Simulation summary

Formula & Space group & System & Functional & Mean isomer shift against α-iron [mm/s] \\
\hline
TaNbFe2Sb2 & Pm & 57Fe Mössbauer spectrum & r2SCAN & 0.02 \\
ErFe4Al9Si6 & P4_2/nmc & 57Fe Mössbauer effect & r2SCAN & 0.12 \\
C$_{36}$H$_{36}$Fe$_{2}$O$_{2}$S$_{2}$Sn & P1 & Fe-57 Mossbauer data & r2SCAN+rVV10 & 0.41 \\
C$_{17}$H$_{8}$Fe$_{2}$O$_{5}$ & P$\bar{1}$ & Fe-57 Mossbauer data & r2SCAN+rVV10 & -0.03 \\
Fe$_{6}$AlSi$_{5}$ & Immm & Fe-57 Mossbauer data & r2SCAN & 0.19 \\
ordered Hf$_{0.2}$Ti$_{0.8}$Fe & P4/mmm & Fe-57 Mossbauer data & r2SCAN & -0.25 \\
C$_{12}$H$_{12}$Fe$_{2}$O$_{8}$S$_{2}$ & P$\bar{1}$ & Fe-57 Mossbauer data & r2SCAN+rVV10 & -0.21 \\